Calculated properties

Ti at the Σ3 (112)[1-10] symmetric tilt grain boundary in fcc Al, 1.28 solute atoms per nm²
functional: RPBE
remark: the same calculation in r2SCAN missed its lab check
E<sub>seg</sub> at the most stable site (reference: most stable site in bulk Al, negative = bound): -0.12 eV